hydrogenated amorphous SiCN with 21 atomic percent hydrogen (simulated as Si46N32C26H28), one NO molecule by r²SCAN on r²SCAN+rVV10 geometries (remark: not checked against measurements; the glass is a bond-switching model; the search can miss sites where the gas takes an electron or reacts; for the intact gas, which may also react with the glass; may be too low, as a cell with no path isn't counted; in some cells the gas reacts beyond the saddle) → median permeation activation energy EP (3 cells, maximum along the most favorable pathway through the glass, measured from the free gas) 1.18 eV, median percolation barrier for diffusion through 3 glass cells, each measured from its deepest site 1.30 eV